Calculated properties

At the r²SCAN level, a Zn atom (with a share of the trapped electrons; neighbours O at 1.95, 1.99 and 2.13 Å; nearest metal In at 2.60 Å; 3.48 Å from the defect) at interstitial H (charge -1; as a hydroxyl; nearest metals Zn at 2.4 Å, In at 2.8 Å, In at 2.9 Å, In at 3.0 Å and In at 3.1 Å) in a-In-Zn-O (cation ratio In:Zn = 2:1) (remark: such values missed their lab check; a learned potential made the glass; metals trap two of the electrons, and in HSE06 such forms are almost never as stable as charge +1) shows a quadrupole coupling C_Q of ⁶⁷Zn of 28.6 MHz and a field-gradient asymmetry η of 0.46. At the r²SCAN level, a Zn atom (bonded to 4 O; 2.44 Å from the defect) at interstitial H (charge +1; as a hydroxyl; nearest metals Zn at 2.4 Å, Zn at 2.4 Å, Zn at 2.6 Å, In at 2.6 Å and In at 2.9 Å) in a-In-Zn-O (cation ratio In:Zn = 1:3) (remark: such values missed their lab check; a learned potential made the glass) shows a quadrupole coupling C_Q of ⁶⁷Zn of 19.6 MHz and a field-gradient asymmetry η of 0.47. According to LAK on r²SCAN geometries, a Zn atom (bonded to 4 O; 3.31 Å from the defect) at an O vacancy holding two H (charge 0; as two H on metals; the missing O was bonded to 1 Ga and 3 Zn; nearest metals Ga at 1.7 Å, Zn at 2.2 Å, Zn at 2.4 Å, Zn at 2.5 Å and Zn at 3.3 Å) in a-Ga-Zn-O (cation ratio Ga:Zn = 1:2) (remark: such values missed their lab check; a learned potential made the glass; includes a lasting rearrangement of the glass) has a quadrupole coupling C_Q of ⁶⁷Zn of -13.4 MHz. At the LAK on r²SCAN geometries level, a Zn atom (with a share of the trapped electrons; neighbours O at 1.93, 1.99 and 2.15 Å; nearest metal Zn at 2.36 Å; 2.96 Å from the defect) at interstitial H (charge -1; as a hydroxyl; nearest metals Zn at 2.2 Å, Zn at 2.5 Å, Zn at 2.6 Å, In at 2.8 Å and In at 2.9 Å) in a-In-Zn-O (cation ratio In:Zn = 1:2) (remark: such values missed their lab check; a learned potential made the glass; it may ionize in a larger cell; metals trap two of the electrons, and in HSE06 such forms are almost never as stable as charge +1) shows a quadrupole coupling C_Q of ⁶⁷Zn of 23.6 MHz and a field-gradient asymmetry η of 0.44. At the LAK on r²SCAN geometries level, a Zn atom (with a share of the trapped electrons; neighbours O at 1.93, 2.04 and 2.14 Å; nearest metal In at 2.77 Å; 3.76 Å from the defect) at interstitial H (charge -1; as a hydroxyl; nearest metals Zn at 2.5 Å, Zn at 2.7 Å, In at 2.8 Å, In at 2.8 Å and In at 3.0 Å) in a-In-Zn-O (cation ratio In:Zn = 1:1) (remark: such values missed their lab check; a learned potential made the glass; it may ionize in a larger cell; metals trap two of the electrons, and in HSE06 such forms are almost never as stable as charge +1) shows a quadrupole coupling C_Q of ⁶⁷Zn of 23.2 MHz and a field-gradient asymmetry η of 0.72. At the r²SCAN level, a Zn atom (bonded to 4 O; 3.51 Å from the defect) at an O vacancy (charge +2; the missing O was bonded to 1 In and 3 Zn; nearest metals Zn at 2.0 Å, Zn at 2.2 Å, Zn at 2.5 Å, In at 2.6 Å and In at 3.3 Å) in a-In-Zn-O (cation ratio In:Zn = 1:5) (remark: such values missed their lab check; a learned potential made the glass) shows a quadrupole coupling C_Q of ⁶⁷Zn of 35.8 MHz and a field-gradient asymmetry η of 0.50. At the LAK on r²SCAN geometries level, a Zn atom (neighbours O at 1.94 and 2.01 Å; H at 1.61 Å; nearest metal Ga at 2.76 Å; 1.61 Å from the defect) at an O vacancy with one H 2.2 Å away (charge -1; as H on metal; the missing O was bonded to 1 Ga and 2 Zn; the metals nearest to the vacant site are Zn at 1.6 Å, Ga at 1.7 Å, Zn at 1.7 Å, Zn at 2.7 Å and Zn at 3.3 Å) in a-InGaZnO4 (remark: such values missed their lab check; a learned potential made the glass; it may ionize in a larger cell; metals trap two of the electrons, and in HSE06 such forms are almost never as stable as charge +1) shows a quadrupole coupling C_Q of ⁶⁷Zn of 23.1 MHz and a field-gradient asymmetry η of 0.80. At the LAK on r²SCAN geometries level, a Zn atom (with a share of the trapped electrons; neighbours O at 2.02, 2.06 and 2.14 Å; nearest metal In at 2.59 Å; 3.03 Å from the defect) at an O vacancy holding one H (charge -1; as H on metal; the missing O was bonded to 1 In, 1 Ga and 1 Zn; nearest metals Ga at 1.8 Å, Zn at 2.1 Å, In at 2.6 Å, Zn at 3.0 Å and Ga at 3.2 Å) in amorphous In-Ga-Zn-O (In:Ga:Zn = 1:2:1) (remark: such values missed their lab check; a learned potential made the glass; it may ionize in a larger cell; metals trap two of the electrons, and in HSE06 such forms are almost never as stable as charge +1) shows a quadrupole coupling C_Q of ⁶⁷Zn of -16.6 MHz and a field-gradient asymmetry η of 0.79. At the HSE06 on r²SCAN geometries level, a Zn atom (bonded to 4 O; 2.95 Å from the defect) at interstitial H (charge -1; as a hydroxyl; nearest metals In at 2.3 Å, Zn at 2.5 Å, In at 2.5 Å, In at 2.7 Å and Zn at 3.0 Å) in amorphous In-Ga-Zn oxide (In:Ga:Zn = 5:1:3) (remark: such values missed their lab check; a learned potential made the glass; metals trap two of the electrons, and in HSE06 such forms are almost never as stable as charge +1; includes a lasting rearrangement of the glass) shows a quadrupole coupling C_Q of ⁶⁷Zn of -18.5 MHz. At the r²SCAN with semicore states level, a Zn atom (bonded to 4 O at 1.93 to 2.00 Å) in amorphous In-Ga-Zn-O (In:Ga:Zn = 5:1:6) (defect-free, quenched sample 5) (remark: such values missed their lab check; a learned potential made the glass) shows a quadrupole coupling C_Q of ⁶⁷Zn of 10.5 MHz. At the LAK on r²SCAN geometries level, a Zn atom (bonded to 4 O; 3.50 Å from the defect) at an O vacancy holding two H (charge +2; as one H on metal and a hydroxyl; the missing O was bonded to 4 Zn; nearest metals Zn at 1.9 Å, Zn at 2.0 Å, Zn at 2.4 Å, Zn at 2.7 Å and Zn at 3.5 Å) in a-Ga-Zn-O (cation ratio Ga:Zn = 1:5) (remark: such values missed their lab check; a learned potential made the glass; the sign means little, as η is near 1) shows a quadrupole coupling C_Q of ⁶⁷Zn of -14.1 MHz. At the r²SCAN level, a Zn atom (bonded to 5 O; to 4 O without the defect; 2.69 Å from the defect) at an O vacancy with one H 2.8 Å away (charge -1; as H on metal; the missing O was bonded to 2 In and 1 Zn; the metals nearest to the vacant site are In at 1.8 Å, Zn at 1.9 Å, In at 2.5 Å, Zn at 2.7 Å and In at 3.6 Å) in amorphous In-Zn oxide (In:Zn = 5:1) (remark: such values missed their lab check; a learned potential made the glass; it may ionize in a larger cell; metals trap two of the electrons, and in HSE06 such forms are almost never as stable as charge +1) shows a quadrupole coupling C_Q of ⁶⁷Zn of -15.0 MHz and a field-gradient asymmetry η of 0.62. At the LAK on r²SCAN geometries level, a Zn atom (bonded to 5 O; to 6 O without the defect; 2.71 Å from the defect) at interstitial H (charge -1; as a hydroxyl; nearest metals Ga at 2.3 Å, Ga at 2.4 Å, Ga at 2.4 Å, Zn at 2.7 Å and Ga at 3.1 Å) in a-Ga-Zn-O (cation ratio Ga:Zn = 5:1) (remark: such values missed their lab check; a learned potential made the glass; metals trap two of the electrons; includes a lasting rearrangement of the glass) shows a quadrupole coupling C_Q of ⁶⁷Zn of -14.2 MHz. At the LAK on r²SCAN geometries level, a Zn atom (bonded to 4 O; 3.01 Å from the defect) at interstitial H (charge -1; as a hydroxyl; nearest metals Zn at 2.4 Å, In at 2.6 Å, Ga at 2.6 Å, Ga at 2.6 Å and Zn at 2.7 Å) in amorphous In-Ga-Zn-O (In:Ga:Zn = 1:3:6) (remark: such values missed their lab check; a learned potential made the glass; metals trap two of the electrons, and in HSE06 such forms are almost never as stable as charge +1) shows a quadrupole coupling C_Q of ⁶⁷Zn of 19.0 MHz. At the LAK on r²SCAN geometries level, a Zn atom (bonded to 4 O at 1.92 to 2.02 Å) in amorphous In-Ga-Zn-O (In:Ga:Zn = 10:1:1) (defect-free, quenched sample 6) (remark: such values missed their lab check; a learned potential made the glass) shows a quadrupole coupling C_Q of ⁶⁷Zn of -17.9 MHz. At the r²SCAN level, a Zn atom (bonded to 4 O; to 5 O without the defect; 2.10 Å from the defect) at an O vacancy (charge 0; the missing O was bonded to 1 In, 1 Ga and 2 Zn; nearest metals Ga at 1.5 Å, Zn at 1.7 Å, Zn at 2.1 Å, In at 2.4 Å and Zn at 3.4 Å) in amorphous In-Ga-Zn-O (In:Ga:Zn = 4:2:3) (remark: such values missed their lab check; a learned potential made the glass) shows a quadrupole coupling C_Q of ⁶⁷Zn of -21.2 MHz and a field-gradient asymmetry η of 0.85. At the LAK on r²SCAN geometries level, a Zn atom (bonded to 4 O; 3.33 Å from the defect) at an O vacancy holding one H (charge +1; as H on metal; the missing O was bonded to 2 In and 2 Zn; nearest metals Zn at 2.0 Å, In at 2.1 Å, In at 2.4 Å, Zn at 2.5 Å and Zn at 3.5 Å) in amorphous In-Ga-Zn oxide (In:Ga:Zn = 2:1:3) (remark: such values missed their lab check; a learned potential made the glass) shows a quadrupole coupling C_Q of ⁶⁷Zn of 22.4 MHz. At the LAK on r²SCAN geometries level, a Zn atom (bonded to 4 O at 1.91 to 2.04 Å) in a-Ga-Zn-O (cation ratio Ga:Zn = 1:1) (defect-free, quenched sample 8) (remark: such values missed their lab check; a learned potential made the glass) shows a quadrupole coupling C_Q of ⁶⁷Zn of 21.7 MHz. According to r²SCAN with semicore states, a Zn atom (bonded to 4 O at 1.90 to 2.13 Å) in amorphous In-Ga-Zn oxide (In:Ga:Zn = 1:1:4) (defect-free, quenched sample 5) (remark: such values missed their lab check; a learned potential made the glass) has a quadrupole coupling C_Q of ⁶⁷Zn of 47.7 MHz. According to LAK on r²SCAN geometries, a Zn atom (neighbours O at 2.11, 2.14, 2.15, 2.23 and 2.26 Å; H at 1.80 Å; nearest metal Zn at 3.10 Å; 1.8 Å from the defect) at an O vacancy holding one H (charge -1; as H on metal; the missing O was bonded to 2 In, 1 Ga and 1 Zn; nearest metals Zn at 2.0 Å, Ga at 2.1 Å, In at 2.3 Å, In at 2.5 Å and In at 3.2 Å) in amorphous In-Ga-Zn-O (In:Ga:Zn = 3:1:1) (remark: such values missed their lab check; a learned potential made the glass; it may ionize in a larger cell; metals trap two of the electrons, and in HSE06 such forms are almost never as stable as charge +1) has a quadrupole coupling C_Q of ⁶⁷Zn of -8.0 MHz and a field-gradient asymmetry η of 0.67. At the HSE06 on r²SCAN geometries level, a Zn atom (bonded to 4 O and 1 H; to 4 O without the defect; 2.16 Å from the defect) at interstitial H (charge -1; as H on metal; nearest metals Ga at 1.5 Å, Zn at 2.2 Å, Ga at 2.7 Å, Ga at 3.2 Å and Zn at 3.7 Å) in a-Ga-Zn-O (cation ratio Ga:Zn = 2:1) (remark: such values missed their lab check; a learned potential made the glass; usually not the lowest form at this charge) shows a quadrupole coupling C_Q of ⁶⁷Zn of -18.6 MHz. According to r²SCAN, a Zn atom (bonded to 4 O; 2.55 Å from the defect) at interstitial H (charge +1; as a hydroxyl; nearest metals Zn at 2.5 Å, Ga at 2.5 Å, Zn at 2.5 Å, In at 2.7 Å and In at 2.7 Å) in amorphous In-Ga-Zn-O (In:Ga:Zn = 2:1:2) (remark: such values missed their lab check; a learned potential made the glass; includes a lasting rearrangement of the glass) has a quadrupole coupling C_Q of ⁶⁷Zn of -23.9 MHz and a field-gradient asymmetry η of 0.86. At the LAK on r²SCAN geometries level, a Zn atom (bonded to 4 O; 3.32 Å from the defect) at interstitial H (charge -1; as H on metal; nearest metals Zn at 1.8 Å, In at 1.8 Å, In at 2.7 Å, Zn at 3.3 Å and Zn at 3.3 Å) in amorphous In-Ga-Zn oxide (In:Ga:Zn = 3:2:1) (remark: such values missed their lab check; a learned potential made the glass; usually not the lowest form at this charge) shows a quadrupole coupling C_Q of ⁶⁷Zn of 9.1 MHz.